Computed values

r2SCAN+rVV10 gives the reaction Br* + H* → HBr (ligand's removal by adsorbed hydrogen; following HBr → Br* + H*) on clean platinum (111) surface (1.07 nm² cell) (remark: not checked against measurements; its electronic state is in doubt; the products lie above the transition state; the saddle covers only part of the step; the saddle may be that of another motion) an activation barrier of 0.17 eV and an overall barrier (largest rise from any state to a later one, desorption included) of 1.81 eV.
r²SCAN gives an O atom (bonded to 4 Zn; 3.16 Å from the defect) at an O vacancy holding two H (charge +2; as one H on metal and a hydroxyl; the missing O was bonded to 1 Ga and 3 Zn; nearest metals Ga at 1.8 Å, Zn at 1.9 Å, Zn at 2.5 Å, Ga at 3.2 Å and Zn at 3.2 Å) in amorphous Ga-Zn oxide (Ga:Zn = 1:5) (remark: not checked against measurements; a learned potential made the glass; without the cell's charged background, about 0.2 eV higher per unit of positive charge; with the core hole its sign may differ) an initial-state O 1s binding-energy shift (relative to its element's mean in the defect-free film) of 0.16 eV and an initial-state O 1s binding-energy shift (relative to the same atom without the defect) of 0.28 eV.
r2SCAN-D4//ωB97X-D3(BJ) gives the gas-phase silylation ZrCl4 + Si2Cl6 → Zr(SiCl3)Cl3 + SiCl4 (remark: not checked against measurements) an activation enthalpy at 298 K (from separated reactants, singlet path) of 182.4 kJ/mol.
r2SCAN+rVV10 predicts that the band of the bend of OH bonded to Si (mixed with the Si-O stretch of OH bonded to Si; motion of the slab's own bonds; the lower in wavenumber of 2 such; 4 modes per cell) at the reacting site before the step O-MoOCl3* + H2O → O-MoOCl2(OH)* + HCl (earlier: MoOCl4 binds at O-H and loses Cl as HCl) on SiO2(101) (α-cristobalite, 4.9 single silanols/nm²) (1.6 nm² cell) (remark: such values missed their lab check in r2SCAN+rVV10) has a harmonic wavenumber (intensity-weighted mean) of 888 cm-1.
B2GP-PLYP-D3(BJ)//ωB97X-D3(BJ) gives the gas-phase dissociation FeCpEt(CO)2 → FeEt(CO)2 + Cp (remark: not checked against measurements; spin-contaminated) a bond dissociation energy at 0 K of 3.60 eV.
ωB97M-V/SMD//B3LYP-D4 gives the third intermediate in the aqueous cleavage of the Si-N bond of SiF3-NHSiF3 (a cluster model of silicon nitride) by HF2⁻ (3 further explicit waters, etchant at 1 mol/L, associative path; at this point: adduct) a Si-N Wiberg bond order (bond to the leaving group) of 0.59, an intrinsic atomic orbital charge on the central Si of 1.96 e, an intrinsic atomic orbital charge on the leaving N of -1.22 e and a Si-O Wiberg bond order (new bond) of 0.36.
r2SCAN on HSE06 geometries gives Si on B's site next to interstitial H in h-BN [P63/mmc] (at the measured lattice, charge +1, spin 1/2, about Cs symmetry, nucleus: B with 3 N at 1.42 to 1.47 Å, 2.65 Å from the atom with the most spin, mean of 2 alike) (remark: this charge is never the stable one) a quadrupole coupling eQVzz/h of ¹¹B of 3.73 MHz and a net spin on the atom (in its Voronoi cell) of 0.007 electrons.
HSE predicts that Al on Hf's site next to a vacancy of O in HfO2 [Pca21] (charge +2, spin 1/2, on the O site with 4 Hf at a mean 2.18 Å, about C1 symmetry, nucleus: O with 3 Hf at 2.05 to 2.25 Å, 2.62 Å from the atom with the most spin) (remark: the electron may be partly the host's own) has a principal ¹⁷O hyperfine value (smallest in size) of -4.33 MHz, a principal ¹⁷O hyperfine value (middle in size) of -4.60 MHz, a principal ¹⁷O hyperfine value (largest in size) of -36.7 MHz and a core-polarization part of the isotropic ¹⁷O hyperfine coupling of 8.96 MHz.